Calculated properties

2H-CuInO₂ in P6₃/mmc, no. 194 by r2SCAN → shear modulus 40 GPa, Young's modulus 109 GPa
monoclinic Re₃Al₂Si₄ in C2/m, no. 12 by PBEsol → shear modulus 131 GPa, Young's modulus 329 GPa
monoclinic Hf₈N in P2/m, no. 10 by r2SCAN → shear modulus 72 GPa, Young's modulus 182 GPa
tetragonal Mo₃₁Rh₅Al₄ in P4/mmm, no. 123 by r2SCAN → shear modulus 114 GPa, Young's modulus 298 GPa
YSb4Te2 in R-3m by r2SCAN+D4 → shear modulus 16 GPa, Young's modulus 43 GPa
Sm18Si4As17 in R-3m by r2SCAN → shear modulus 53 GPa, Young's modulus 129 GPa
monoclinic Ba₃SiO₄(O₂) in C2/c, no. 15 by r2SCAN → shear modulus 30 GPa, Young's modulus 77 GPa
orthorhombic Y₆Ge₅Te in Cmcm, no. 63 by r2SCAN → shear modulus 48 GPa, Young's modulus 119 GPa